DFT results

tetragonal LaTiPt2Zn (I-4m2), +0.75% (100) biaxial strain / PBEsol+DMFT / maximum long-time d-shell magnetic moment in the paramagnetic phase: 0.324 μB / maximum short-time (τ = 0) d-shell moment: 1.645 μB / ratio of the quasiparticle effective mass to the band mass: 1.155